First-principles data

Crystal; Symmetry; System; Theory; Remark; Result
Ir3Ni; Pmmm; -; PET-OMat-S (machine-learned potential); -; lowest optical phonon at the zone centre (negative if imaginary) 105.1 cm⁻¹
Cd₂Zn₃SSe₄; #5; (1 0 0)-oriented surface, 9.1 Å film; HISS; -; ionization energy 6.3 eV
Sc6As2Te3Se; P-1; P substituting for Te (site 1 of 2), 1 in 9; DFT-PBEsol; -; substitution energy -0.6 eV
Co₃Al₃Si; #166; neutral antisite Si on the Co sublattice, 28-atom cell; hybrid DFT (HSE06); -; "density of states within about 0.4 eV of the Fermi level 0.248 states/eV per atom; spin polarisation near the Fermi level 3.04 %; net spin moment of the cell 7.26 μB; largest spin moment on one atom 0.923 μB"
FePd₂Cu; #123; (1 1 0)-oriented surface, 7.7 Å film; optPBE-vdW; doubtful: it includes the strain energy of another functional's geometry; surface energy 1.7 J/m2
heterogenite (HCoO₂); #166; (112̄0)-oriented surface, 11.4 Å film; PBEsol+U; -; net moment 0.9 μB/atom
TiNb₂N₃; #187; neutral Nb vacancy defect (site 3 of 3), 48-atom cell; OFR2; -; density of states within about 0.4 eV of the Fermi level 0.366 states/eV per atom
Sc₃Ni₈In; #156; -; DFT-PBEsol; -; energy of formation -0.5 eV/atom
wurtzite-derived Mg₂PN₃; -; Co dopant on a Mg site, 1 in 12; HLE17; -; "net spin moment of the cell 3 μB; largest spin moment on one atom 2.492 μB"
Y₅GaAl₄; #123; (1 0 1)-oriented surface, 10.5 Å film; HISS; doubtful: it includes the strain energy of another functional's geometry; surface energy 1.4 J/m2
La₂AlSi₂; #127; -; DFT (r2SCAN); -; density of states within about 0.4 eV of the Fermi level 0.443 states/eV per atom
half-Heusler TaCoSn; #216; P dopant on a Sn site, 1 in 8; hybrid DFT (HSE06); doubtful; "net spin moment of the cell 0.250 μB; largest spin moment on one atom 0.073 μB"